[RPBE on rescaled rev-vdW-DF2 geometries] inward hopping of Cl at the Ti (0001) facet, Cl areal density 1.9 nm⁻², from the energetically preferred site in the top 2.15 Å to that 2.15–4.3 Å below the surface (remark: not checked against measurements; magnetic, but relaxed without spin; a whole plane shifted sideways, so it may depend on the slab's size; not the effective barrier, as the route passes a lower minimum that would trap the atom): E_TS − E_IS without zero-point energy = 1.25 eV
[BEEF-vdW on rescaled rev-vdW-DF2 geometries] sulfur diffusion toward the stepped Mo(321) surface from below, 1.8 S atoms/nm², from the most stable site 2.15–4.3 Å below the surface to the most stable surface site (remark: not checked against measurements; metastable, as a structure with a displaced host atom lies over 1 eV lower; the saddle leads to a state with a displaced host atom; not the effective barrier, as the route passes a lower minimum that would trap the atom): E_TS − E_IS without zero-point energy = 0.40 eV
[r2SCAN+rVV10 on rescaled rev-vdW-DF2 geometries] outward transport of oxygen atoms at the NiSi2 (111) facet terminated by silicon, O coverage 5.9 atoms/nm² (3 per cell), most weakly bound atom moving from its most stable subsurface site (depth ≤ 2.58 Å) to its most stable surface site, the rest staying adsorbed (remark: not checked against measurements; the layer reconstructs the surface, and other reconstructions may be lower; a whole plane shifted sideways, so it may depend on the slab's size; the saddle leads to a state with a displaced host atom; not the effective barrier, as the route passes a lower minimum that would trap the atom): E_TS − E_IS without zero-point energy = 0.15 eV
[rev-vdW-DF2] O in-diffusion at Si-terminated C54 TiSi2(111), axes a < b < c, the most weakly bound atom of an adsorbed layer of 4.4 O atoms/nm² (3 per cell), with the others left on the surface, from its most stable site up to 2.15 Å deep to that 2.15 to 4.3 Å deep (remark: not checked against measurements; the clean surface is partly reconstructed; metastable, as a structure with a displaced host atom lies lower; not the effective barrier, as the route passes a lower minimum that would trap the atom): E_TS − E_IS without zero-point energy = 1.33 eV
[BEEF-vdW on rescaled rev-vdW-DF2 geometries] outward diffusion of O at the Pt(111) surface, the most weakly bound atom of an adsorbed layer of 10.6 O atoms/nm² (5 per cell), with the others left on the surface, from its most stable site 2.15 to 4.3 Å deep to that up to 2.15 Å deep (remark: not checked against measurements; the layer reconstructs the surface, and other reconstructions may be lower; a whole plane shifted sideways, so it may depend on the slab's size; metastable, as a structure with a displaced host atom lies lower; the saddle leads to a state with a displaced host atom; not the effective barrier, as the route passes a lower minimum that would trap the atom): E_TS − E_IS without zero-point energy = 0.16 eV
[BEEF-vdW on rescaled rev-vdW-DF2 geometries] near-surface diffusion of F deeper into Al/Co-terminated CoAl(110), 4.4 F/nm² adlayer (3/cell), weakest-bound atom, subsurface ≤ 2.15 Å deep → 2.15–4.3 Å deep, most stable site of each range, rest on the surface (remark: not checked against measurements; a lower route may have been missed; the saddle leads to a state with a displaced host atom; not the effective barrier, as the route passes a lower minimum that would trap the atom): E_TS − E_IS without zero-point energy = 0.11 eV
[r2SCAN+rVV10 on rescaled rev-vdW-DF2 geometries] N diffusion from a deeper to a shallower site at Co/Si-terminated CoSi(100), N coverage 10.3 atoms/nm² (8 per cell), most weakly bound atom moving from its most stable subsurface site (depth ≤ 2.15 Å) to its most stable surface site, the rest staying adsorbed (remark: not checked against measurements; the slab may have a lower magnetic state; metastable, as a structure with a displaced host atom lies lower; a whole plane shifted sideways, so it may depend on the slab's size; the saddle leads to a state with a displaced host atom; not the effective barrier, as the route passes a lower minimum that would trap the atom): E_TS − E_IS without zero-point energy = 0.35 eV
[r2SCAN+rVV10 on rescaled rev-vdW-DF2 geometries] outward transport of oxygen atoms at the Al3Ti (110) facet terminated by aluminum, weakest-bound of 7 O adatoms per supercell (10.0 atoms/nm²), from its preferred site 2.15 to 5 Å below the surface to its preferred subsurface site in the top 2.15 Å, others still adsorbed (remark: not checked against measurements; the layer reconstructs the surface, and other reconstructions may be lower; not the effective barrier, as the route passes a lower minimum that would trap the atom): E_TS − E_IS without zero-point energy = 0.09 eV
[rev-vdW-DF2] outward transport of phosphorus atoms at the PtSi (011) facet terminated by silicon, b<a<c, 1.3 P/nm², from the preferred site 2.37–4.73 Å below the surface up to the preferred site no deeper than 2.37 Å (remark: not checked against measurements; metastable, as a structure with a displaced host atom lies lower; the saddle leads to a state with a displaced host atom; not the effective barrier, as the route passes a lower minimum that would trap the atom): E_TS − E_IS without zero-point energy = 1.18 eV
[rev-vdW-DF2] inward diffusion of H at the TiN(100) surface, adsorbed hydrogen at 9.8 atoms per nm² (7 per cell), only the most loosely bound atom leaving the adlayer, from its most favorable surface site to its most favorable site at most 2.15 Å below the surface (remark: not checked against measurements; metastable, as a structure with two adatoms bonded lies lower; the saddle leads to a state with another adatom moved; not the effective barrier, as the route passes a lower minimum that would trap the atom): E_TS − E_IS without zero-point energy = 1.62 eV